DFT results

## GaTa$_{8}$ in I4/mmm, no. 139
r²SCAN+SOC results
formation energy: -0.1 eV per atom

## Co$_{3}$IrSb$_{4}$Se$_{3}$Te in R3, no. 146
HSE06 results
calculated band gap: 1.1 eV